DFT results

| formula | space group | case | method | result |
|---|---|---|---|---|
| Ru4GeSi3(110) slab | P4/mmm, no. 123 | 10.4 Å thin film | SG4 | DOS near E_F (about ±0.2 eV) 0.378 states/eV per atom |
| Co4Zn intermetallic | I4/m, no. 87 | (110) facet, 3.9 Å thin film | r2SCAN meta-GGA | DOS near E_F (about ±0.2 eV) 0.743 states/eV per atom; near-E_F spin polarization -66.90 %; maximum local spin moment 2.052 μ_B |
| Ta3W2Ru intermetallic | P4/mmm, no. 123 | (101) facet, 12.1 Å thin film | optB88-vdW | DOS near E_F (about ±0.2 eV) 0.725 states/eV per atom |
| Nb3WMo2 intermetallic | - | film with its surfaces parallel to the (010) planes, ~8 Å thick ({100} of the parent tetragonal lattice) | r2SCAN meta-GGA | DOS near E_F (about ±0.2 eV) 0.970 states/eV per atom |